Calculated properties

When LaBrI2 (space group Cmcm) is calculated with HSE12s, the computed bandgap is 3.29 eV.
We ran HSE06 on the (110) face of MnFe$_5$Ni$_4$ (space group No. 99) (t$_{film}$ = 3.4 Å) and found that its computed bandgap is 0.00 eV.
We ran HSE06 on Cd2Zn2S3Se (space group Cm) and found that its computed bandgap is 2.34 eV.
When Ba4Sr4SiGe3 (space group P-43m) is calculated with r²SCAN-L, the computed bandgap is 0.27 eV.
When MgAg2I4 (space group I-42m) is calculated with PBEsol+D3(BJ), the computed bandgap is 2.33 eV.
We ran HSE06 on the (100) face of LaRhNiSnAs (space group No. 129) (t$_{film}$ = 4.3 Å) and found that its computed bandgap is 0.00 eV.
When the (001) surface of CaNiIn2 (space group Cmcm) (7.5 Å film) is calculated with r²SCAN+rVV10, the computed bandgap is 0.00 eV.
When Sc$_3$AlO (space group No. 47) is calculated with WC, the computed bandgap is 0.00 eV.
We ran r2SCAN on NdAlH$_6$ (space group No. 166) and found that its computed bandgap is 0.00 eV.
When Ni$_2$PtAg$_5$ (space group No. 65) is calculated with PBEsol+DMFT, the computed bandgap is 0.00 eV.
We ran GAM on the (100) surface of Li2AgAsS4 (space group I-42m) (13.9 Å film) and found that its computed bandgap is 1.31 eV.
When the (101) face of BaYCo$_4$P$_4$ (space group No. 123) (t$_{film}$ = 7.0 Å) is calculated with HSE06, the computed bandgap is 0.00 eV.
We ran PBEsol+DMFT on the (001) face of CsTiTe$_2$ (space group No. 15) (t$_{film}$ = 8.8 Å) and found that its computed bandgap is 0.00 eV.
When the (100) face of CaFeCoC$_2$ (space group No. 119) (t$_{film}$ = 6.8 Å) is calculated with HSE06, the computed bandgap is 0.15 eV.
When the (001) face of NbAu$_2$ (space group No. 63) (t$_{film}$ = 9.6 Å) is calculated with PBEsol, the computed bandgap is 0.00 eV.
We ran v2-sregTM on the (100) face of Pu$_2$Ni$_2$In (space group No. 127) (t$_{film}$ = 14.2 Å) (remark: not the ground state) and found that its computed bandgap is 0.00 eV.